Calculated properties

HfZrTi2N2 (Amm2, #38) | PET-OMAD-S (machine-learned potential) | softest optical mode frequency at q = 0 (negative if unstable): 133.9 1/cm
MgZnSSe (P3m1, #156), external pressure of 1.5 GPa | PBEsol | computed energy band gap: 1.70 eV
ZrSiC2 (P3m1, #156) | r²SCAN+rVV10 | computed energy band gap: 1.16 eV
2H-zinc sulfide, (0001)-plane biaxial strain: +1.5% | r2SCAN | strain-induced change in total energy: 4.330 meV/atom | mean biaxial stress (tension positive): 2.430 GPa